Task: estimate the DD-RSH-CAM result for triclinic RbTaSICl3 [P1, No. 1].
Answer: calculated band gap 4.00 eV

Task: estimate the r²SCAN result for monoclinic Sr2Li2HfSe5 [C2/m, No. 12] (-1.5% equibiaxial strain in (001), other strain components zero).
Answer: calculated smallest direct gap 1.309 eV

Q: What does LDA give for triclinic SnC2N2Te2 [P-1, No. 2]?
A: The calculated band gap is 1.68 eV.

Task: estimate the vdW-DF2 result for orthorhombic VNO2F6 [Cmmm, No. 65] (external pressure of 2 GPa).
Answer: volume 11.5 Å³ per atom

Q: What does HSE06 give for TaAu [Cmme] (at 20 GPa)?
A: The density of states within about 0.2 eV of the Fermi level is 0.523 states/eV per atom and the mean Fermi velocity is 5.898 10⁵ m/s.

Task: estimate the HSE06 result for ScPS [P4/nmm].
Answer: calculated band gap 0.00 eV

Q: What does LDA give for orthorhombic LaYO2BrI [Imm2, No. 44]?
A: The energy of mixing from Y2O2BrI and La2O2BrI in the P4mm structure is 13.92 meV/atom.

Task: estimate the HSE06 result for tetragonal Sr2AgZn [P4/mmm, No. 123] (remark: doubtful: it includes the strain energy of another functional's geometry).
Answer: energy of formation -0.17 eV per atom

Q: What does r2SCAN+D3(BJ) give for orthorhombic Na3AgO2 [Ibam, No. 72]?
A: The mean electronic relative permittivity is 3.737 and the long-wavelength refractive index (mean over directions) is 1.933.

Task: estimate the r²SCAN result for tetragonal Al2CO (aluminium monoxycarbide) [P-4m2, No. 115].
Answer: lowest optical phonon at the zone centre (negative if imaginary) 310.1 cm⁻¹, mean lattice thermal conductivity at 300 K 54.19 W/(m K), lattice thermal conductivity across the c axis at 300 K 61.71 W/(m K) and mean lattice thermal conductivity at 300 K with a single isotope of each element 54.31 W/(m K)

Q: What does PBEsol give for rhombohedral Sr4TeSe3 [R-3m, No. 166]?
A: The elastic constant C13 is 29.65 GPa, the elastic constant C33 is 68.66 GPa, the elastic constant C44 is 35.62 GPa, the Poisson's ratio (Hill average) is 0.237, the longitudinal speed of sound in a polycrystal is 4.072 km/s and the transverse speed of sound in a polycrystal is 2.389 km/s.

Task: estimate the MS-PBEl result for V2Ga [I4/mmm].
Answer: volume 13.8 Å³ per atom

Task: estimate the M08-HX result for trigonal In3Al3PSb5 [P3m1, No. 156].
Answer: calculated band gap 2.42 eV

Task: estimate the PET-MAD-S 1.6 (machine-learned potential) result for cubic Mo6ZnSi [Pm-3, No. 200].
Answer: bulk modulus 194 GPa

Q: What does LDA give for trigonal HfNb2TaN4 [P3m1, No. 156]?
A: The volume is 10.6 Å³ per atom.

Task: estimate the MGGAC result for tetragonal NaCaAsO4 [I-4, No. 82] (remark: doubtful).
Answer: hole mass (harmonic mean over directions) 9.149 m_e